Computed values

Within rev-vdW-DF2, a 2D form of SnPtS$_{2}$Se$_{2}$ (+0.5% uniaxial strain in its plane, at right angles to a shortest lattice vector) (remark: doubtful) is found to have an ionization potential (IP) of 5.54 eV.

Within HSE06@PBE, a 2D form of SnMgO$_{2}$ (-1% biaxial strain in its plane) is found to have an ionization potential (IP) of 5.76 eV.

Within PBE+D4, a 2D form of gallium(II) telluride is found to have an ionization potential (IP) of 5.32 eV.

Within GGA-PBEsol, a 2D form of hafnium disulphide is found to have an ionization potential (IP) of 6.29 eV.